Simulation summary

Q: What does r²SCAN+D3(BJ) give for the (11-20) surface of Sb2InP3 (P-6m2) (6.9 Å film)?
A: The work function is 4.52 eV.

Task: estimate the DFT (PBEsol) result for a neutral Ge-site vacancy (site 1 of 3) in SiGe7 (R3m, rhombohedral) ((111) biaxial strain ε = +1.6%, 32-atom cell, Si-rich limit).
Answer: formation energy 2.80 eV

Q: What does DFT-LDA give for the (110) surface of NaTlGeF6 (F-43m) (8.8 Å film)?
A: The electron affinity is 2.82 eV.

Task: estimate the DFT (PBEsol) result for CuAu-I-type PtMn.
Answer: net magnetic moment 2.22 μB/atom